DFT results

r2SCAN+U predicts that PdTiO3 in R-3 has a formation energy from the elements of -2.03 eV atom⁻¹.